Computed values

BaCuRuAs2 (space group I-4m2) by DFT (PBEsol) => N(E) within ~0.4 eV of EF 0.755 states/eV per atom
orthorhombic FeGe2 (space group Fmmm, orthorhombic), +4.5% shear, axes [100] and [001] by r2SCAN meta-GGA => N(E) within ~0.4 eV of EF 0.308 states/eV per atom, largest atomic spin magnetic moment 1.847 μB [experimental value: unstrained FeGe2 (I4/mcm): ordered moment 1 μB (for Fe, 4.2 K, approximate)]
tetragonal Nb5Ge3, (110) biaxial strain, ε∥ = -4.5%, ε⊥ = 0 by DFT (PBE) => N(E) within ~0.4 eV of EF 0.422 states/eV per atom, strain energy per atom 105.4 meV atom⁻¹, ⟨σ∥⟩ (tension positive) -24.28 GPa
FePt3 (space group P4/mmm), -0.8% uniaxial strain along [001] by DFT (PBEsol) => N(E) within ~0.4 eV of EF 0.943 states/eV per atom, largest atomic spin magnetic moment 3.223 μB, strain energy per atom 0.591 meV atom⁻¹, longitudinal stress in uniaxial tension (+) or compression (−) -1.571 GPa [experimental value: unstrained FePt3 (Cu3Au type, Pm-3m): ordered moment 3.3 μB (for Fe, 0 K, saturation moment)]
polydymite (Ni3S4) by DFT (PBEsol) => N(E) within ~0.4 eV of EF 0.613 states/eV per atom
HfTi3Nb2N6 (space group P4/mmm) by DFT-LDA => N(E) within ~0.4 eV of EF 0.430 states/eV per atom
tetragonal Cr2WNbN2 (space group P4/nmm, tetragonal), -1.5% equibiaxial strain in (100) by DFT (PBE) => N(E) within ~0.4 eV of EF 0.442 states/eV per atom, strain energy per atom 8.065 meV atom⁻¹, ⟨σ∥⟩ (tension positive) -8.111 GPa
tetragonal PtFe2Ru (space group P4/mmm, tetragonal), +0.8% strain applied along the [110] axis by DFT (PBEsol) => N(E) within ~0.4 eV of EF 1.026 states/eV per atom, largest atomic spin magnetic moment 2.542 μB, strain energy per atom 0.570 meV atom⁻¹, longitudinal stress in uniaxial tension (+) or compression (−) 2.070 GPa
rhombohedral NbZr2HfO8 (space group R-3m, rhombohedral) by DFT (PBEsol) (remark: doubtful) => N(E) within ~0.4 eV of EF 0.318 states/eV per atom
orthorhombic Al3Ga3N4As2 (space group Pmm2, orthorhombic), +1% strain applied along the [010] axis by DFT-LDA => N(E) within ~0.4 eV of EF 0.116 states/eV per atom
orthorhombic GaSb (space group Cmcm, orthorhombic), cell parameters taken from InSb by DFT (PBE) => N(E) within ~0.4 eV of EF 0.476 states/eV per atom
orthorhombic Ti3NbO8 (space group Immm, orthorhombic) by DFT (PBEsol) (remark: doubtful) => N(E) within ~0.4 eV of EF 0.356 states/eV per atom